Calculated properties

crystal & space group & system & method & remark & result \\
\hline
TiSi$_{2}$ (titanium disilicide) & Cmcm, no. 63 & solute In atoms, Δμ$_{i}$ ≤ 0 and vacancy E$_{f}$ ≥ 0 as the only bounds on the rich limits, no limits from other compounds & r²SCAN & this method missed its lab check & Ti-rich equilibrium activation enthalpy of diffusion via V_Si, with its most stable site as the zero of energy 0.72 eV; Si-rich equilibrium activation enthalpy of diffusion via V_Si, with its most stable site as the zero of energy 1.43 eV \\
a 3-atom Pt cluster on Mo(110), with half a layer of O in threefold hollows (2×1) & - & lowest form found, including any reaction with the surface & PBEsol & the same calculation in r2SCAN+rVV10 missed its lab check; it reacts with the surface, and a lower structure may well be missing; the program warned about an electronic state & average binding energy per atom of the supported cluster, free-atom reference (positive = bound) 6.41 eV \\
RhSi (rhodium silicide) & Pnma, no. 62 & Cl interstitial (Cl$_{i}$), lowest-energy site, Cl kicks out Si and occupies its site, Cl coordinated by 4 Rh and 3 Si, host Si displaced off-lattice & r²SCAN & - & Bader charge on Cl -0.62 e; Cl Bader volume 14.7 Å^3 \\
α-cristobalite SiO$_{2}$(101) slab bearing 4.9 single silanols (≡Si-OH) per square nanometer of surface & - & band of the C-C stretch of CH bonded to two C and Hf (mixed with the bend of CH bonded to two C and Hf; the 2nd highest in wavenumber of 3 such; 6 modes per cell) at the reacting site after the step O-H* + Hf(MeCp)2Me(OMe) → O-Hf(MeCp)2Me* + MeOH, cell covering 1.6 square nanometres & PBEsol & such values missed their lab check in r2SCAN+rVV10; the product may have lower forms & mean harmonic wavenumber weighted by IR intensity 1389 cm⁻¹ \\
AlH(CH$_{3}$)$_{2}$* → Al(CH$_{3}$)$_{2}$* + H* on Al$_{3}$Sc(111) (Al/Sc-terminated) with 2.5 nm⁻² of preadsorbed N,N'-dimethylacetamidinate & - & 2.03 nm² cell, Me-amd: N,N'-dimethylacetamidinate & RPBE//rev-vdW-DF2 & the clean surface was searched harder than the layer; the clean surface's cell may differ in width & transition-state destabilisation relative to the clean surface, both energies referenced to the gas (positive = less stable) 1.46 eV \\
the gas-phase dissociation PhCF3 → Ph + CF3 & - & parent molecule: trifluoromethylbenzene & CCSD(T)//ωB97X-D3(BJ) & not checked against measurements & D_0 4.76 eV \\
intermetallic ScAl & Pm$\bar{3}$m, no. 221 & Ca replacing Sc (Ca$_{Sc}$), Δμ$_{i}$ ≤ 0 and vacancy E$_{f}$ ≥ 0 as the only bounds on the rich limits, no limits from other compounds & PBEsol on r2SCAN geometries & not checked against measurements & Ca impurity formation energy in the Sc-rich limit, referenced to bulk Ca 0.83 eV; Ca impurity formation energy in the Al-rich limit, referenced to bulk Ca -0.10 eV \\
the reaction SiFN(CH3)2* → N(CH3)2* + SiF* on Si-terminated ZrSi2(021) (axes c < a < b) & - & - & rev-vdW-DF2 & - & N-Si bond length in the transition state (breaking bond) 2.49 Å; ν‡ (magnitude of the imaginary frequency, fixed slab) 125 cm⁻¹; net adsorbate charge at the transition state from Bader analysis -0.87 e; zero-point energy correction to the forward activation energy -0.04 eV \\
PH$_{3}$ on GaN(10$\bar{1}$0) with every surface Ga bonded to one F and every surface N bonded to one H & - & not dissociated, surface concentration 1.01E14 cm-2 & ωB97M-V//r2SCAN+rVV10 & not checked against measurements & adsorption energy (negative if bound) -0.45 eV \\
N* on clean β-Si$_{3}$N$_{4}$(10$\bar{1}$0) & - & adsorbate surface density 0.76 × 10¹⁸ m⁻² & HSE06-D3//r2SCAN+rVV10 & not checked against measurements; a bond of the surface opens & adsorption energy (negative if bound) -3.69 eV; adsorption energy E$_{ads}$, with ½ E(N$_{2}$) as the adsorbate reference 1.22 eV \\
TiSi & Pnma & I trapped at a vacancy of Si, I next to 7 Ti and 3 Si & PBEsol on rescaled r2SCAN geometries & not checked against measurements; the lowest interstitial has a host atom off its site, which may take a high barrier to reach; in the undisturbed crystal it would dissolve less, bind to vacancies much more strongly and perhaps move faster; the small cell strains the interstitial, raising its energy & E$_{b}$ of interstitial I to the vacancy (no ZPE, E$_{b}$ > 0 for attraction) 6.49 eV; trapping energy of interstitial iodine at the vacancy (positive if trapping is favourable, including r2SCAN zero-point energy) 6.49 eV \\
clean bixbyite In$_{2}$O$_{3}$(111) surface & - & Cl atom (in Cl3Si; bonded to Si; Cl-Si 2.01 Å; one of 2 alike) of reacted SiCl4 (split into Cl3Si (on O) and Cl (on In)), adsorbed at a surface density of 0.56 × 10¹⁴ per cm² & r2SCAN ΔSCF on r2SCAN+rVV10 geometries & its lab check passed, but had no case like this; other products may be lower & Cl 2p3/2 BE (vs. E$_{vac}$ of the adsorbate-free surface, one-point calibration to experiment) 205.71 eV \\